First-principles data

With PBE, we obtain for the Ta_Zr defect (4-fold site) in Zr3GeO8 (space group I-42m) (1 out of 6) (remark: doubtful: it includes the strain energy of another functional's geometry) a substitution energy E_sub of 3.41 eV.
Calculations on the N_C defect in SiC (space group Imm2) (+2.25% (110) epitaxial strain, dopant fraction 1/16) with PBE+D3 (remark: doubtful: it includes the strain energy of another functional's geometry) yield a substitution energy E_sub of -0.27 eV.
Calculations on the Sn_Al defect in AlInSc2O6 (space group R3) (1 out of 4) with PBE (remark: doubtful: it includes the strain energy of another functional's geometry) yield a substitution energy E_sub of 5.82 eV.
Calculations on the Al_Ga defect in wurtzite GaAs (1 out of 24) with MACE-MPA-0 (machine-learned potential) yield a substitution energy E_sub of -0.29 eV.
With PET-OMat-S (machine-learned potential), we obtain for the Ga_As defect in ordered Cu2Sb0.5As0.5 (space group P4mm) (1 out of 4) a substitution energy E_sub of -0.11 eV.
Calculations on the Zn_Co defect (7-fold site) in Co9S8 (space group I4/mmm) (1 out of 18) with PBE yield a substitution energy E_sub of 1.16 eV.
With LDA, we obtain for N substituting for C (site 4 of 4) in VSi3C4 (space group P3m1) (1 in 16) (remark: doubtful: it includes the strain energy of another functional's geometry) a substitution energy E_sub of -2.23 eV.
With PBE+D3(BJ), we obtain for the P_Se defect (site 6 of 6) in Pt3SnS2Se6 (space group P3m1) (1 out of 24) a substitution energy E_sub of 0.42 eV.
With r2SCAN, we obtain for the I_Te defect in Te-I (1 out of 27) a substitution energy E_sub of 0.29 eV.
With PET-OMat-S (machine-learned potential), we obtain for Ag substituting for Pt in Pt (space group Fm-3m) (1 in 27) a substitution energy E_sub of 0.12 eV.
Calculations on the B_Si defect (site 2 of 7) in ordered Ge0.3Si0.7 (space group Cm) (1 out of 21) with PET-OMat-S (machine-learned potential) yield a substitution energy E_sub of 0.73 eV.
Calculations on the Ga_Al defect (site 1 of 4) in Al9NbTi2 (space group C2/m) (1 out of 18) with optB88-vdW (remark: doubtful: it includes the strain energy of another functional's geometry) yield a substitution energy E_sub of 0.09 eV.